Computed values

MgMoRu2 [P4/mmm] by r2SCAN → unscreened Drude ħω_p 4.37 eV, minimum unscreened plasma energy over polarizations 2.76 eV, lowest plasmon energy ħω_pl 13.43 eV, solar absorptance of an opaque sample 40 %, visible light transmission (VLT) through a 10 nm film 13 %, energy width ΔE of the hyperbolic window 0.00 eV